compound  system  method  remark  result
fcc Rh(111) roughened by 0.75 monolayer of its own atoms on random lattice sites  mean of 2 samples, 100 Å² surface cell  r²SCAN + Boltzmann transport  this method missed its lab check  1 - p (0 for a specular surface) 0.877; dρ/d(1/t) per surface in the thick-film limit 4.55 μΩ cm nm
rearrangement of adsorbed Ta(NH$_{3}$)F$_{2}$ to adsorbed Ta(NH$_{2}$)(HF)F on the N-terminated (10$\bar{1}$1) surface of ε-TaN  -  harmonic transition-state theory on rev-vdW-DF2  this method missed its lab check on barriers; only an estimate, as no saddle converged; further bonds break past the saddle  log10 k$_{fwd}$ (s⁻¹) at 200 °C -9.1; log10 k$_{fwd}$ (s⁻¹) at 300 °C -5.3; log10 k$_{fwd}$ (s⁻¹) at 400 °C -2.5; log10 of the reverse rate coefficient in s⁻¹ at 300 °C 3.8